Crystal & Symmetry & Method & Elastic constant C13 [GPa] & Elastic constant C33 [GPa] & Elastic constant C44 [GPa] & Poisson's ratio (Hill average) \\
\hline
AgLiC$_{2}$ & P$\bar{6}$m2 & PBEsol & 3.09 & 450.4 & 2.86 & 0.306 \\